DFT results

## Sn-segregated Cu(111)/wz-AlN(0001) coincidence interface, Al-terminated, lowest-energy site, one solute atom per 0.72 nm², 13:9 surface unit cell match, twist angle 13.9°, AlN strain -2.2% and -2.2%
r²SCAN results
remark: an idealized interface, with no sites tried inside the AlN
minimum Sn-Cu distance from the solute: 2.61 Å
minimum Sn-Al distance from the solute: 2.68 Å
minimum Sn-N distance from the solute: 3.55 Å
Q_Bader(Sn solute): -0.11 e
Hirshfeld magnetic moment of the Sn solute: 0.00 μB
Sn solute Voronoi volume: 14.3 Å³

## interfacial Sn in the Cu(111)/N-TaN(0001) coincidence interface (N-terminated TaN, WC structure type), lowest-energy site, one solute atom per 0.66 nm², 4:3 surface unit cell match, twist angle 30°, TaN strain -0.6% and -0.6%
r²SCAN results
remark: an idealized interface, with no sites tried inside the TaN
minimum Sn-Cu distance from the solute: 2.59 Å
Q_Bader(Sn solute): 0.36 e
Sn solute Voronoi volume: 12.7 Å³